DFT results

α-cristobalite SiO2(101) with 4.9 single silanols per nm², reaction O-SiHCl2* + OH → O-SiCl2* + H2O (hydrogen abstraction by a radical; following O-H* + SiHCl3 → O-SiHCl2* + HCl; the grafted Si is bonded to one O of the surface), 1.63 nm² cell
functional: HSE06-D3(BJ)//r2SCAN+rVV10
calculated E_LUMO − E_HOMO of the thin slab before the step (surface states counted): 7.79 eV
vacuum-aligned highest occupied eigenvalue of the initial slab: -9.00 eV
vacuum-aligned lowest empty level of the slab before the surface reaction: -1.21 eV
calculated thin-slab Eg including surface states after reaction and desorption of any gaseous byproduct: 3.08 eV
E_HOMO (slab, vs. vacuum, after reaction, any gas product removed): -6.79 eV
slab ε_LUMO referenced to the vacuum level (after the step, any evolved gas removed): -3.71 eV

a-Si3N4 with 4.3 NH2/nm² and 4.3 NH/nm², etch step (*N)2(*NH)Si(NH2) + HF(g) → (*N)(*NH)SiF(NH2) + *NH (HF breaking the Si-N back bond (to *N), with a neighbouring group of the surface as the proton's relay), at the Si that starts bonded to N at 1.71, N at 1.71, N at 1.81 and N at 1.85 Å, whose 1.85 Å bond breaks, 1.16 nm² cell
functional: HSE06-D3(BJ)//r2SCAN+rVV10
remark: its edge-sharing tetrahedra may be unusually reactive; one patch of a glass that a learned potential made; one site of one small amorphous model; the surface is metastable, as it has a lower form
calculated band gap of the thin slab with adsorbed products, including surface states: 4.52 eV